Computed values

Q: What does r2SCAN+rVV10 give for the (001) surface of KInSe2 [C2/c] (atoms: as cut, against: water)?
A: The ionisation potential from a semi-local functional is 5.43 eV and the χ (semilocal DFT) is 3.37 eV.

Task: estimate the r2SCAN+rVV10 result for hexagonal W2TeS3 [P6_3/mmc].
Answer: formation energy -0.69 eV/atom

Task: estimate the DFT-r2SCAN result for a (10-10)-oriented surface of hexagonal ZrTiN2 [P6_3/mmc].
Answer: specific surface energy 1.88 J m⁻²

Task: estimate the DFT-r2SCAN result for orthorhombic Mg2CoNiIr2 [Ama2].
Answer: highest magnetic moment on any atom 1.73 μB and lowest energy among non-FM spin configurations, referenced to FM -58 meV per magnetic atom

Q: What does DFT-r2SCAN give for cubic Rb3Bi2(PO4)3 [Ia-3d]?
A: The ρ_calc is 5.36 g/cm³, the formation energy with respect to competing phases is 109 meV atom⁻¹ and the cohesive energy is 4.68 eV/atom.

Task: estimate the DFT-r2SCAN result for tetragonal MgCo10Zn4Si5 [P4/mmm].
Answer: highest magnetic moment on any atom 0.64 μB, saturation magnetisation μ_0M_s 0.00 T, absolute spin polarisation at the Fermi level 0.00 % and lowest energy among non-FM spin configurations, referenced to FM -14 meV per magnetic atom

Q: What does the study of a defect in DD-RSH-CAM (with r2SCAN's lattice and size correction) give for an interstitial H atom (H_i) in monoclinic Ga3AlN4 [Pm]?
A: The depth of the defect donor level below the conduction band edge (DD-RSH-CAM functional) is 0.97 eV, the acceptor charge transition level (CTL) of the defect above E_V in DD-RSH-CAM is 3.30 eV, the distance of the deepest charge transition level from the closer band edge, calculated with DD-RSH-CAM is 0.97 eV and the ΔE_form(H_i, q = +1, E_F = E_VBM) from DD-RSH-CAM with a H2(g) reservoir is -0.43 eV.

Task: estimate the DFT-HSE06 result for monoclinic PdRuSi2Te2 [P2_1/c].
Answer: theoretical band-gap energy 0.24 eV

Q: What does DFT-r2SCAN give for hexagonal Be2AlCN [P6_3/mmc]?
A: The formation energy is -0.71 eV/atom.

Q: What does r2SCAN+rVV10 give for trigonal Dy2NF2 [P-3m1] (face: (0 0 1))?
A: The surface energy weighted by Wulff facet area fractions is 0.76 J m⁻², the Wulff area ratio A_{hkl}/A_total for the dominant form is 56 %, the flatness of the Wulff construction is 2.77, the crystal elongation from the Wulff construction is 1, the particle sphericity from the Wulff construction is 0.76 and the formation energy at a particle size of 5 nm is -3.085 eV/atom.

Task: estimate the DFT-PBEsol result for Ca4AlSi3 [Imm2].
Answer: volume per atom 24.1 Å3/atom

Q: What does DFT-r2SCAN give for the (10-11) surface of Al3BC [P63/mmc]?
A: The specific surface energy is 1.95 J m⁻².